clean (-111) face of HfO₂ in the monoclinic phase, O atom (bonded to 2 H, and to Hf of the surface; donating an H bond to O) of intact adsorbed H2O, coverage 0.76 × 10¹⁴ cm⁻² / r2SCAN on r2SCAN+rVV10 geometries (remark: at best metastable, as a reacted form is lower) / Bader charge of O (ground state): -1.30 e / Bader charge of O (with the core hole, counting its charge): -0.98 e / adsorbate's gain of Bader electrons with the core hole (which overstates the charge transfer): 0.25